Simulation summary

compound  space group  system  theory  IP [eV]
Cs2S3  Cmc21  (100) surface, 11.7 Å film  vdW-DF-C09  3.83